{"formula": "iridium (Ir)", "sg": "Fm-3m, No. 225", "case": "free-standing [110] NW (diameter 0.63 nm), 6 atoms per period", "xc": "RPBE on rescaled r2SCAN geometries", "remark": "not checked against measurements; the relaxation wasn't fully converged", "energy per atom relative to the bulk crystal at 0 K [eV atom⁻¹]": 1.454, "excess energy per unit nominal surface area at 0 K [J/m2]": 2.53}
{"formula": "WC", "sg": "P-6m2", "case": "free-standing 0.87 nm diameter [0001] nanowire, 16 atoms per repeat, as W8C8", "xc": "r²SCAN", "remark": "not checked against measurements; magnetic here, unlike the bulk, perhaps spuriously", "energy per atom relative to the bulk crystal at 0 K [eV atom⁻¹]": 1.110, "excess energy per unit nominal surface area at 0 K [J/m2]": 3.68}